Simulation summary

bismuth oxide (space group Pccn), (110) surface plane
functional: r²SCAN
surface energy: 0.2 J/m^2

SrIn2As2 (space group P6_3/mmc)
functional: Boltzmann equation in r²SCAN
remark: without scattering by electrons
ratio of κ_L in the most conductive direction to that in the least conductive at room temperature (Boltzmann transport, r²SCAN): 1.36
minimum over directions of the lattice thermal conductivity κ_l at room temperature from r2SCAN Boltzmann transport: 4.08 W/m-K
average κ_L (r2SCAN, 300 K): 5.07 W/m-K

Cu2CdSnTe2Se2 (space group C2), temperature: 300
functional: r²SCAN
four-phonon (4ph) share of scattering among the phonons responsible for heat transport at room temperature from the Peierls–Boltzmann equation in r2SCAN: 15.3 %
phonon mean free path at 50% cumulative lattice thermal conductivity at room temperature (BTE, r2SCAN): 120.4 nm

Zr6CN2 (space group P4_2/mnm)
functional: r²SCAN
compression modulus: 177 GPa

spinel MgRh2O4 (space group Fd-3m)
functional: HSE
calculated minimum direct energy gap: 3.10 eV

AuIrSe4 (space group P2/m)
functional: Boltzmann equation in r²SCAN
relative coherence contribution to the lattice thermal conductivity at room temperature (BTE, r2SCAN): 0.23 %
ratio of κ_L in the most conductive direction to that in the least conductive at room temperature (Boltzmann transport, r²SCAN): 4.58
minimum over directions of the lattice thermal conductivity κ_l at room temperature from r2SCAN Boltzmann transport: 7.49 W/m-K
average frequency-normalised phonon linewidth at room temperature (Boltzmann transport, r2SCAN): 0.36 %
average κ_L (r2SCAN, 300 K): 17.45 W/m-K

MnGa4 (space group Im-3m)
functional: r²SCAN
V/N: 17 Å³ per atom

MgV4O9 (space group P4/n)
functional: r²SCAN+U
calculated band-gap energy: 2.3 eV